First-principles data

1. monoclinic ordered AlAs0.4Sb0.6 (space group Cm), antimony-site silicon (Si_Sb) (site 2 of 2), 1 in 9: HSE06 calculated widest gap near the Fermi level 1.112 eV, calculated gap between filled and empty levels 0.000 eV
2. rhombohedral Ag4 Al3 (space group R3), neutral aluminum antisite on the silver site (Al_Ag) (site 1 of 2), 28-atom cell: r2SCAN density of states within about 0.4 eV of the Fermi level 0.309 states/eV per atom